{"compound": "trigonal CaBi2O6 (calcium bismuth oxide)", "space_group": "P-31m", "method": "HSE06", "unit cell dimension a [Å]": 5.513, "c [Å]": 5.045, "volumetric mass density [g/cm^3]": 6.927, "mean nearest-neighbour (NN) spacing [Å]": 2.134, "average distance between Bi and its 6 nearest neighbours [Å]": 2.097}
{"compound": "Y2Rh2Zn", "space_group": "Immm", "system": "(010) surface, 11.6 Å film", "method": "OFR2", "remark": "doubtful: it includes the strain energy of another functional's geometry", "surface energy per unit area [J m⁻²]": 1.54}
{"compound": "tetragonal intermetallic Sc5Pd4Zn", "space_group": "P4/mmm", "method": "HSE06", "electronic density of states near the Fermi level (within about 0.2 eV) [states/eV per atom]": 0.519}
{"compound": "Pt2Al", "space_group": "Pnma", "system": "Cd substituting for Al, 1 in 8", "method": "HSE06", "substitution energy [eV]": 2.47}